single Ru adatom at an A step (with a square microfacet), with Sb in every third site of its edge, of Ru(0001) by transition-state theory on r²SCAN+rVV10 with PBEsol's prefactor (remark: this method missed its lab check on barriers; the adatom is metastable, as it's lower once it enters or rearranges the surface; functionals disagree on its spin; the slab's magnetism may be an artefact; the added element's arrangement is assumed) -> k<sub>hop</sub>,down per path (T = 25 °C) 0.28 s⁻¹, k<sub>hop</sub>,down per path (T = 100 °C) 120 s⁻¹, k<sub>hop</sub>,down per path (T = 250 °C) 130000 s⁻¹, k<sub>hop</sub>,down per path (T = 400 °C) 6.2e+06 s⁻¹
copper dialuminide (I4/mcm, No. 140), freestanding 0.49-nm-diameter nanowire oriented along the [110] direction, 11 atoms per repeat, as Al7Cu4, 300 K, current along the wire by PBEsol on rescaled r²SCAN geometries (remark: not checked against measurements; partly reconstructed from the ideal cut) -> ballistic conductance 2.27 G₀, specific ballistic conductance G<sub>b</sub>/A 0.941 ×10¹⁵ S/m², ballistic conductance per area normalized to the bulk value 1.05, conductivity relative to bulk at the same constant relaxation time 0.654